Formula & Symmetry & Theory & Remark & Result \\
\hline
Zr4GaN2S & P-6m2 & PBEsol & - & stiffness matrix element C33 278.2 GPa; stiffness matrix element C44 124.6 GPa; Hill-averaged Poisson ratio 0.269; polycrystalline P-wave velocity 6.562 km/s; polycrystalline transverse sound velocity 3.689 km/s; Debye temperature derived from elastic moduli 493.9 K \\
trigonal Sn$_{2}$V$_{6}$O & P$\bar{3}$m1 & PBEsol & - & stiffness matrix element C33 349.4 GPa; stiffness matrix element C44 85.41 GPa; Hill-averaged Poisson ratio 0.333; polycrystalline P-wave velocity 5.865 km/s; polycrystalline transverse sound velocity 2.936 km/s; Debye temperature derived from elastic moduli 409.8 K \\
tetragonal Ir$_{7}$PdSi$_{4}$ & I$\bar{4}$2m & HSE06 & - & stiffness matrix element C33 521.3 GPa; stiffness matrix element C44 35.52 GPa; Hill-averaged Poisson ratio 0.378; polycrystalline P-wave velocity 4.960 km/s; polycrystalline transverse sound velocity 2.199 km/s; Debye temperature derived from elastic moduli 302.2 K \\
rhombohedral WNbTa$_{2}$C$_{3}$ & R3m & PBEsol & - & stiffness matrix element C33 527.6 GPa; stiffness matrix element C44 143.9 GPa; Hill-averaged Poisson ratio 0.280; polycrystalline P-wave velocity 6.220 km/s; polycrystalline transverse sound velocity 3.440 km/s; Debye temperature derived from elastic moduli 500.6 K \\
Sn8PbSi & I-4 & HSE06 & - & stiffness matrix element C33 71.70 GPa; stiffness matrix element C44 35.32 GPa; Hill-averaged Poisson ratio 0.243; polycrystalline P-wave velocity 3.766 km/s; polycrystalline transverse sound velocity 2.195 km/s; Debye temperature derived from elastic moduli 224.0 K \\
tetragonal Al$_{4}$PAs$_{2}$Sb & P$\bar{4}$m2 & r2SCAN & - & stiffness matrix element C33 110.2 GPa; stiffness matrix element C44 53.71 GPa; Hill-averaged Poisson ratio 0.258; estimated Vickers hardness (empirical correlation) 6.416 GPa; polycrystalline P-wave velocity 6.024 km/s; polycrystalline transverse sound velocity 3.442 km/s \\
Cs5CuAs2 & R-3m & PBEsol & - & stiffness matrix element C33 42.45 GPa; stiffness matrix element C44 4.06 GPa; ω$_{max}$(Γ) of the simulation cell 264.9 1/cm; Hill-averaged Poisson ratio 0.332; polycrystalline P-wave velocity 2.270 km/s; polycrystalline transverse sound velocity 1.139 km/s \\
tetragonal CuZrGeSi & P4/nmm & HSE06 & - & stiffness matrix element C33 196.8 GPa; stiffness matrix element C44 107.9 GPa; Hill-averaged Poisson ratio 0.224; polycrystalline P-wave velocity 6.118 km/s; polycrystalline transverse sound velocity 3.648 km/s; Debye temperature derived from elastic moduli 477.4 K \\
tetragonal Ga$_{2}$Ru$_{2}$YC & P4/mmm & PBEsol & - & stiffness matrix element C33 261.2 GPa; stiffness matrix element C44 67.34 GPa; Hill-averaged Poisson ratio 0.267; polycrystalline P-wave velocity 6.141 km/s; polycrystalline transverse sound velocity 3.462 km/s; Debye temperature derived from elastic moduli 465.3 K \\
RbMgN3O6 & R3 & PBEsol & - & stiffness matrix element C33 61.44 GPa; stiffness matrix element C44 16.08 GPa; Hill-averaged Poisson ratio 0.302; polycrystalline P-wave velocity 4.236 km/s; polycrystalline transverse sound velocity 2.255 km/s; Debye temperature derived from elastic moduli 322.4 K \\
tetragonal NiCo$_{2}$YB & P4/mmm & HSE06 & doubtful: a missing or small moment may come from starting with too little spin, or none & stiffness matrix element C33 357.4 GPa; stiffness matrix element C44 53.52 GPa \\
Pt3Ag2Cu & P-3m1 & PBEsol & - & stiffness matrix element C33 320.4 GPa; stiffness matrix element C44 44.64 GPa; Drude plasma energy ħω_p averaged over directions 6.839 eV; ħω_p,ab 7.575 eV; Drude plasma frequency for light polarized along c 5.054 eV; ρ × λ (directional average) 8.724 10⁻¹⁶ Ω m² \\
rhombohedral Mo$_{6}$V & R$\bar{3}$m & PBEsol & - & stiffness matrix element C33 407.2 GPa; stiffness matrix element C44 142.7 GPa; Hill-averaged Poisson ratio 0.302; polycrystalline P-wave velocity 6.627 km/s; polycrystalline transverse sound velocity 3.530 km/s; Debye temperature derived from elastic moduli 476.4 K \\
rhombohedral Zr$_{2}$NaPTe$_{2}$ & R$\bar{3}$m & PBEsol & - & stiffness matrix element C33 91.06 GPa; stiffness matrix element C44 32.82 GPa; Hill-averaged Poisson ratio 0.258; polycrystalline P-wave velocity 4.293 km/s; polycrystalline transverse sound velocity 2.451 km/s; Debye temperature derived from elastic moduli 282.9 K \\
tetragonal Sn$_{2}$AuInNi$_{2}$ & P$\bar{4}$m2 & HSE06 & - & stiffness matrix element C33 164.8 GPa; stiffness matrix element C44 22.67 GPa; Hill-averaged Poisson ratio 0.366; polycrystalline P-wave velocity 3.877 km/s; polycrystalline transverse sound velocity 1.784 km/s; Debye temperature derived from elastic moduli 225.2 K \\
tetragonal ScYSi & P4/nmm & HSE06 & - & stiffness matrix element C33 193.8 GPa; stiffness matrix element C44 58.85 GPa; Hill-averaged Poisson ratio 0.200; polycrystalline P-wave velocity 6.443 km/s; polycrystalline transverse sound velocity 3.947 km/s; Debye temperature derived from elastic moduli 457.6 K \\
tetragonal AuVHf$_{2}$ & P4/mmm & PBEsol & - & stiffness matrix element C33 157.2 GPa; stiffness matrix element C44 73.10 GPa; Drude plasma energy ħω_p averaged over directions 4.720 eV; ħω_p,ab 5.004 eV; Drude plasma frequency for light polarized along c 4.093 eV; ρ × λ (directional average) 8.784 10⁻¹⁶ Ω m² \\
rhombohedral InAsO$_{2}$ & R$\bar{3}$m & HSE06 & - & stiffness matrix element C33 355.4 GPa; stiffness matrix element C44 42.81 GPa; Hill-averaged Poisson ratio 0.317; polycrystalline P-wave velocity 5.857 km/s; polycrystalline transverse sound velocity 3.034 km/s; Debye temperature derived from elastic moduli 415.3 K \\
RbLi2SbBr6 & R-3 & PBEsol & - & stiffness matrix element C33 18.63 GPa; stiffness matrix element C44 4.33 GPa; Hill-averaged Poisson ratio 0.278; polycrystalline P-wave velocity 2.484 km/s; polycrystalline transverse sound velocity 1.377 km/s; Debye temperature derived from elastic moduli 141.8 K \\
rhombohedral RhAgNa$_{2}$Cl$_{6}$ & R3 & PBEsol & - & stiffness matrix element C33 18.11 GPa; stiffness matrix element C44 5.40 GPa; Hill-averaged Poisson ratio 0.316; polycrystalline P-wave velocity 2.910 km/s; polycrystalline transverse sound velocity 1.510 km/s; Debye temperature derived from elastic moduli 173.1 K \\
trigonal Pt$_{2}$ZrS$_{2}$Se$_{4}$ & P3m1 & HSE06+D3(BJ) & - & stiffness matrix element C33 53.35 GPa; stiffness matrix element C44 33.24 GPa; Hill-averaged Poisson ratio 0.210 \\
tetragonal Al$_{5}$Ru$_{3}$ & P4mm & PBEsol & - & stiffness matrix element C33 192.5 GPa; stiffness matrix element C44 74.14 GPa; Hill-averaged Poisson ratio 0.252; polycrystalline P-wave velocity 6.244 km/s; polycrystalline transverse sound velocity 3.596 km/s; Debye temperature derived from elastic moduli 486.0 K \\
tetragonal InHfSc$_{2}$C & P4/mmm & vdW-DF-cx & - & stiffness matrix element C33 306.1 GPa; stiffness matrix element C44 87.81 GPa; Hill-averaged Poisson ratio 0.188; polycrystalline P-wave velocity 5.872 km/s; polycrystalline transverse sound velocity 3.641 km/s; Debye temperature derived from elastic moduli 454.3 K \\
trigonal Ga$_{3}$InSb$_{2}$As$_{2}$ & P3m1 & PBEsol & - & stiffness matrix element C33 119.6 GPa; stiffness matrix element C44 25.53 GPa; Hill-averaged Poisson ratio 0.268; estimated Vickers hardness (empirical correlation) 4.623 GPa; polycrystalline P-wave velocity 4.180 km/s; polycrystalline transverse sound velocity 2.355 km/s \\